Compound	Space group	System	Theory	Remark	Result
Si(001)-(2×1):H surface with SB steps of the nonrebonded type, bare only at the reaction site	-	reaction Br* + H* → HBr(g) (recombinative desorption) at two neighbouring atoms of a step's edge (Ge-Br and Ge-H), A = 4.73 nm² per surface cell	HSE06-D3(BJ)//r²SCAN+rVV10 with a CCSD(T) cluster correction	not checked against measurements; a state with two lone dangling bonds may have a lower, spin-polarized form	ΔE(ads. products), pre-desorption reaction energy 2.63 eV
bare Ru(0001) surface	-	reaction BuCHCH2 → C6H11* + H* (by C-H scission; BuCHCH2 = 1-hexene), A = 1.01 nm², P = 10 Pa	transition-state theory on rev-vdW-DF2//r²SCAN+rVV10	this method missed its lab check on sticking probabilities	Arrhenius activation energy for reaction from the adsorbed state (250 °C) 0.16 eV; log10[k(250 °C)/s⁻¹] for the adsorbed precursor state reacting 11.8; log10 of the reverse rate constant in s⁻¹ at 250 °C 7.1; lg of the reactive collision probability at the surface at 250 °C 0.0
w-CoO(0001) with a bridging OH density of 5.7 × 10¹⁴ cm⁻² (Co native oxide model)	-	reaction O-H* + Ru(dmbd)(CO)3 → O-Ru(CO)3(dmbd·H)* (Ru(dmbd)(CO)3 = tricarbonyl(2,3-dimethylbutadiene)ruthenium), A = 1.40 nm², P = 10 Pa	transition-state theory on r²SCAN+rVV10	this method missed its lab check on sticking probabilities; a lower path may exist; the product can fall back, so it assumes a further step that takes 1 s; with estimated vibrations	log₁₀ of the net reaction rate per surface site (s⁻¹) at 150 °C, side reactions ignored -12.7; log₁₀ of the net reaction rate per surface site (s⁻¹) at 250 °C, side reactions ignored -10.7; log₁₀ of the net reaction rate per surface site (s⁻¹) at 350 °C, side reactions ignored -9.5; log₁₀ of the net reaction rate per surface site (s⁻¹) at 450 °C, side reactions ignored -9.9
V_O–S complex near the a-HfO2/a-In2O3 interface	-	z = 2.0 Å into amorphous HfO2, with z = 0 at interface 1	r2SCAN	one site in one model; one charge is only metastable; includes a wider rearrangement of the stack; the same calculation in HSE06 missed its lab check	(+2/+1) charge transition level above the a-In2O3 VBM 2.38 eV; (+2/0) charge transition level above the a-In2O3 VBM 1.73 eV
bare Mo(110)	-	ordered monolayer of the phosphonic acid C12H11O3P (R-PO(OH)2 → RPO3H* + ½ H2, R = biphenyl-4-yl), 3.58 molecules per nm², 1 per cell	optB88-vdW on rev-vdW-DF2 geometries	this kind of calculation missed its lab check; such changes were mostly too negative; noisy by about 0.05 eV	WF shift vs. uncoated substrate -1.84 eV
SiH3 adsorbate on the Ni/Si-terminated NiSi(111) slab with a pre-existing Si adlayer of 2.6 atoms nm⁻²	-	in-plane cell area 1.16 nm²	rev-vdW-DF2	this method missed its lab check on clean surfaces	formation energy relative to SiH4(g) and H2(g) -0.63 eV; change in adsorption energy relative to the clean surface (positive = weaker binding) 0.25 eV
magnesium monoxide	Fm-3m, no. 225	recoiling O atom, E_PKA = 106 eV, single run, coordination 6 Mg, 184-atom box, 0 K, recoil angle ≈3° to [100] and 3° to a PKA-to-neighbor bond vector, impact parameter b = 0.1 Å for Mg 2.1 Å ahead	PBEsol on r²SCAN geometries	not checked against measurements	total formation energy of the relaxed residual defects 9.74 eV
electron-impact ion-pair formation from gas-phase CHFI giving CFI⁺ and H⁻	-	-	ωB97M-V//ωB97X-D3(BJ)	not checked against measurements	Eth (thermochemical, 0 K) 11.89 eV
single B_Si defect 3.0 Å beneath the Si-terminated NiSi2(111) surface	-	-	RPBE on rescaled rev-vdW-DF2 geometries	the same calculation in rev-vdW-DF2 missed its lab check on pure metals	substitution energy E_sub with BH3 gas minus 3/2 H2 as the B reservoir and solid Si as the Si reservoir 0.74 eV; segregation energy relative to the equivalent site 4.6 Å below the surface (negative if this site is favored) 0.01 eV
the gas-phase dissociative electron attachment e⁻ + Zr(MeCp) → Zr + MeCp⁻	-	-	B2GP-PLYP-D3(BJ)//ωB97X-D3(BJ)	not checked against measurements; a ground state's spin is unsure; an electronic state is unsure; an atom's spin-orbit lowering may be too small	Eth (thermochemical, 0 K) 2.25 eV
bond scission of adsorbed C2H2 that gives CHC* and H* on iridium (111)	-	-	rev-vdW-DF2	this method missed its lab check	forward activation barrier from the adsorbed reactant 1.34 eV; transition-state energy referenced to the vapour-phase reactant -1.72 eV
single I_Si defect 1.9 Å beneath the Si-terminated NbSi2(10-12) surface	-	-	BEEF-vdW on rescaled rev-vdW-DF2 geometries	the same calculation in rev-vdW-DF2 missed its lab check on pure metals; metastable, as a structure with a displaced host atom lies over 1 eV lower	substitutional formation energy E_f (μ_I from gaseous HI minus 1/2 H2, μ_Si from bulk solid Si) 2.73 eV; segregation energy relative to the equivalent site 4.1 Å below the surface (negative if this site is favored) -0.64 eV
otherwise clean Si(001)-2×1, strained by −1.5% in its plane	-	reaction SiH2* → SiH* + H* (decomposition of an adsorbed fragment; the group's H moves to a surface Si atom that is bonded to its site) bridging neighbouring atoms of two dimers in one row (Si and Si), 2.29 nm² cell	transition-state theory on rev-vdW-DF2//r²SCAN+rVV10	r2SCAN+rVV10 missed its lab check on barriers; a spin crossing wasn't calculated; a state with two lone dangling bonds may have a lower, spin-polarized form	log10[k(400 °C)/s⁻¹] 7.7; log10[k(600 °C)/s⁻¹] 9.0; log10[k(800 °C)/s⁻¹] 9.7; log10[k(1000 °C)/s⁻¹] 10.3
C54-titanium disilicide	-	Ni_Ti defect	r2SCAN	not checked against measurements	P_min, lowest principal value of the elastic dipole tensor Pij (P > 0 for expansion) -7.6 eV; second-largest principal component of the elastic dipole tensor (positive if the defect expands the lattice) -4.6 eV; maximum eigenvalue of the elastic dipole tensor Pij (positive = expansive) -2.5 eV
α-quartz silicon(IV) oxide	P3221, no. 154	Li_i–B_Si center, charge 0, C1 but nearly C2 symmetry, local vibrational mode: the 2nd highest of 4, mostly of atoms other than the defect's B, in a phonon gap	PBEsol at r²SCAN's lattice	its lab check passed, but had no case like this	ω_harm 947 cm^-1
gas-phase electron-impact dissociative ionization e + GaH2(NH3) → GaH(NH3)⁺ + H + 2e	-	-	CCSD(T)//ωB97X-D3(BJ)	not checked against measurements	Eth (thermochemical, 0 K) 9.02 eV
addition WOF4(g) + SiH4(g) → WH(SiH3O)F4(g)	-	-	transition-state theory with Eckart tunneling on ωB97M-V//ωB97X-D3(BJ)	not checked against measurements; may be far slower at low pressure	log10(k∞/cm³ molecule⁻¹ s⁻¹) at 100 °C -28.4; log10(k∞/cm³ molecule⁻¹ s⁻¹) at 200 °C -25.1; log10(k∞/cm³ molecule⁻¹ s⁻¹) at 300 °C -22.9; log10(k∞/cm³ molecule⁻¹ s⁻¹) at 400 °C -21.4
gaseous TiCl4(OMe2)	-	-	PBE0-D3(BJ)	-	dipole moment μ 4.75 D; ε_HOMO -8.73 eV; calculated energy difference between the LUMO and the HOMO 5.32 eV; zero-point energy (ZPE) 232.0 kJ mol⁻¹; absolute entropy at 298 K (standard state) 465 J/(mol K); wavenumber of the strongest IR-active mode in the harmonic approximation 481 cm^-1
bare GaN(10-10)	-	etch step COF2(g) → COF (on 1 Ga and 1 N) + F (on 1 Ga) (COF2 breaking its C-F bond), 0.99 nm² cell	rev-vdW-DF2//r²SCAN+rVV10	not checked against measurements; the path starts from an adduct	reactant adsorption energy (negative if bound) -1.95 eV
hydroxylated monoclinic HfO2(-111), with 2.3 terminal OH and 2.3 bridging OH per nm², after replacing 0.8 OH per nm² by Br	-	1.31 nm² cell	r²SCAN+rVV10	-	pre-modification mean Bader charge of surface Hf that becomes bonded to 1 added Br 2.72 e; post-modification mean Bader charge of surface Hf bound to 1 added Br 2.67 e; ⟨d(Hf–O)⟩ of the intact back bonds before modification for surface Hf bonded to 1 of the added Br atoms 2.174 Å; dbb(Hf–O), mean over intact back bonds, after modification, surface Hf bonded to 1 added Br 2.142 Å
gas-phase reaction MoO2I2 → MoO2I + I	-	-	ωB97M-V//PBE0-D3(BJ)	not checked against measurements	reaction enthalpy ΔrH at T = 298 K 255.1 kJ mol⁻¹
isolated Au atom on a suspended pristine 1T-SnS2 monolayer	-	initial adsorption site, periodic layer of 48 atoms per supercell	HSE06+rVV10 on r²SCAN+rVV10 geometries	the spin state depends on the k-mesh	highest occupied level relative to vacuum on the atom side -5.55 eV; energy of the lowest unoccupied state referenced to the atom-side vacuum level -5.08 eV
reaction WH2(cyclo[CCHCHCHCH])(Cp)* → WH2(Cp)* + cyclo[CCHCHCHCH]* on W(110)	-	-	r²SCAN+rVV10//rev-vdW-DF2	the same calculation in rev-vdW-DF2 missed its lab check	forward activation barrier from the adsorbed reactant 1.18 eV
homogeneous gas-phase protolytic reaction between TaF5 and H2O2 producing Ta(OOH)F4 and HF	-	-	ωB97M-V//ωB97X-D3(BJ)	-	Eckart tunnelling factor κ at 100 °C for the highest TS 1; Eckart tunnelling factor κ at 200 °C for the highest TS 1; Eckart tunnelling factor κ at 300 °C for the highest TS 1; Eckart tunnelling factor κ at 400 °C for the highest TS 1
α-aluminum(III) oxide	-	O_i–O_i center, charge -1, spin 1/2, about C1 symmetry, nucleus: O with 3 Al at 1.80 to 1.86 Å, 2.19 Å from the atom with the most spin	r²SCAN on HSE06 geometries	this charge is never the stable one; in a test radical the isotropic part was over 25% off the all-electron value	¹⁷O isotropic hyperfine coupling constant -17.8 MHz; anisotropic part b of the ¹⁷O hyperfine interaction (A∥ = a_iso + 2b) -11.5 MHz
a-InGaZnO4 model prepared by cooling at 270 K/ps	-	O atom (bonded to 1 In and 3 Zn; 3.04 Å from the defect) at interstitial H (charge +1; as a hydroxyl; nearest metals Ga at 2.4 Å, Zn at 2.4 Å, Zn at 2.6 Å, Zn at 2.9 Å and Zn at 3.2 Å)	HSE06 on r²SCAN geometries	such values missed their lab check; a learned potential made the glass	¹⁷O quadrupole coupling constant (C_Q) 1.13 MHz
neodymium-doped wurtzite GaN (25% of cation sites)	-	no applied stress, one SQS realization with cell contents Ga36Nd12N48	LDA	not checked against measurements	unit-cell parameter a 3.334 Å; cell parameter c 5.313 Å
gaseous Ta(NtBu)Cl3	-	name: (tert-butylimido)trichlorotantalum	binary-encounter-Bethe (BEB) theory on Hartree-Fock orbitals with an ωB97M-V threshold	not checked against measurements; Hartree-Fock's electronic state may differ from DFT's	total electron-impact ionization cross section Q_ion(70 eV) 24.8 Å²; total electron-impact ionization cross section Q_ion(100 eV) 24.2 Å²; total electron-impact ionization cross section Q_ion(200 eV) 19.1 Å²; total electron-impact ionization cross section Q_ion(500 eV) 11.2 Å²; total electron-impact ionization cross section Q_ion(1000 eV) 6.77 Å²
one H2 molecule on free-standing monolayer 1H-WSe2 with one Se vacancy in the upper face	-	-	r²SCAN+rVV10	r2SCAN+rVV10 missed its lab check on the few such cases measured; one such state, which may not be the lowest	energy relative to the free gas (dissociated and chemisorbed) -0.55 eV
aqueous-phase Si–Cl bond breaking induced by the HF2⁻ ion in SiH(SiH3)2–Cl (model cluster for halogen-etched silicon)	-	3 additional explicit H₂O, etchant at 1 mol L⁻¹, associative reaction path	r²SCAN-D4/SMD//B3LYP-D4	this method missed its lab check; rough, as its top isn't a saddle	activation free energy at 25 °C (largest rise from the reactants or any earlier minimum) 35.8 kJ mol⁻¹; log10 k (Eyring, per bond, k in s⁻¹, 25 °C, 1 M etchant) 6.5
the reaction 3 [AlCl3]2(g) + 1/2 [ScBr3]2(g) + 6 H2(g) → Al3Sc(s) + 3 AlBrCl2(g) + 12 HCl(g)	-	-	ωB97M(2) with measured sublimation enthalpies and rev-vdW-DF2's formation energy of the solid	the same calculation in ωB97M-V missed its lab check	reaction enthalpy at 298 K 16.62 eV
the reaction Rh(acac)(CO)* → Rh(acac)* + CO* on Al/Rh-terminated RhAl(110)	-	acac: acetylacetonate	harmonic transition-state theory on RPBE//rev-vdW-DF2	an earlier saddle may be higher	log₁₀ of the forward rate constant kf (s⁻¹) at 200 °C 4.7; log₁₀ of the forward rate constant kf (s⁻¹) at 300 °C 6.1; log₁₀ of the forward rate constant kf (s⁻¹) at 400 °C 7.0; log10 of the reverse rate coefficient in s⁻¹ per surface site at 300 °C, for unit coverages of the reacting species 8.3